Simulation summary

amorphous HfO$_2$ with 6.7 OH/nm², reaction O-[C3H9Si]* + InMe3 → O-InMe2* + [C3H9Si]Me (InMe3 = trimethylindium) at a full inhibitor layer of (dimethylamino)trimethylsilane (bound by SiMe3(NMe2) + H* → SiC3H9* + C2H7N; 2.5 per nm²), simulation cell cross-section 1.19 nm²; r²SCAN+rVV10 (remark: not checked against measurements; one patch of a glass that a learned potential made); ΔE, separated reactants → adsorbed products -1.01 eV; net reaction energy with reactants and products at infinite separation -0.48 eV
bare TiN(100) surface, reaction [C4H9S]* + GaCl3 → Cl* + [C4H9S]GaCl2 at a full inhibitor layer of butanethiol (bound by BuSH → C4H9S* + ½ H2; 5.6 per nm²), less one molecule per cell,, simulation cell cross-section 1.78 nm²; optB88-vdW//r²SCAN+rVV10 (remark: not checked against measurements; in the adsorbed product the ligand only bridges to the surface; the reference layer relaxed to a lower form); ΔE, separated reactants → adsorbed products -1.20 eV
clean (110) facet of W, reaction [C8H18O3P]H* + HfCl4 → [C8H18O3P]HfCl3* + HCl at a full inhibitor layer of octylphosphonic acid (bound by OctPO3H2 → PC8H18O3* + ½ H2; 5.4 per nm²), 1.48 nm² periodic slab, gas held at 10 Pa; transition-state theory on r²SCAN+rVV10 (remark: not checked against measurements; from a constrained structure, not a true saddle; with estimated vibrations); log₁₀ of the Arrhenius prefactor for the surface reaction starting from the adsorbed state, in s⁻¹, at 250 °C 11.3; log k (base 10, k in s⁻¹) for the surface reaction from the adsorbed state at 250 °C -30.2
bare Cu(111), reaction [C6H6N]* + Si(NCO)4 → NCO* + [C6H6N]Si(NCO)3 at a full inhibitor layer of aniline (bound by aniline → C6H6N* + ½ H2; 5.4 per nm²), less one molecule per cell,, 1.48 nm² cell, gas at 10 Pa; transition-state theory on r²SCAN+rVV10 (remark: not checked against measurements; a higher saddle may lie on the way; a lower path may exist; an inhibitor lifts off the surface, over an unknown barrier; an unconfirmed saddle; its electronic state is in doubt; the true top may be higher; with estimated vibrations); Arrhenius activation energy of the surface reaction starting from the adsorbed state at 250 °C 1.38 eV; log₁₀ of the Arrhenius prefactor for the surface reaction starting from the adsorbed state, in s⁻¹, at 250 °C 11.8; log k (base 10, k in s⁻¹) for the surface reaction from the adsorbed state at 250 °C -1.5; log10 k$_r$ (reverse reaction, k$_r$ in s⁻¹) at 250 °C -4.7; log10 of the probability of reaction per gas-surface collision at 250 °C -15.8
Ru(0001)-(2×2)-O (0.25 ML, hcp sites), tetrakis(dimethylamido)hafnium adsorbed on a full inhibitor layer of (dimethylamino)trimethylsilane (bound by SiMe3(NMe2) → SiC3H9* + C2H6N*; 1.1 per nm²), less one molecule per cell,, simulation cell cross-section 1.76 nm²; transition-state theory on optB88-vdW//r²SCAN+rVV10 (remark: not checked against measurements; with estimated vibrations); Arrhenius activation energy for molecular desorption (250 °C) 2.63 eV; base-10 logarithm of the rate constant for desorption of the intact molecule in s⁻¹ at 150 °C -8.8; base-10 logarithm of the rate constant for desorption of the intact molecule in s⁻¹ at 250 °C -2.8; base-10 logarithm of the rate constant for desorption of the intact molecule in s⁻¹ at 350 °C 1.2
amorphous SiO2 with 4.1 OH per nm², reaction O-H* + GaMe3 → O-GaMe2* + CH4 (GaMe3 = trimethylgallium) at a full inhibitor layer of (dimethylamino)trimethylsilane (bound by SiMe3(NMe2) + H* → SiC3H9* + C2H7N; 2.8 per nm²), 1.45 nm² cell; r²SCAN+rVV10 (remark: not checked against measurements; one patch of a glass that a learned potential made; the slab has a lower form); energy of the transition state with respect to the separated reactants 0.96 eV; barrier height measured from the adsorbed state 1.48 eV; TS energy on the inhibited surface relative to that on the uninhibited surface, each at its best site 1.38 eV; ΔE, separated reactants → adsorbed products -0.69 eV; net reaction energy with reactants and products at infinite separation -1.02 eV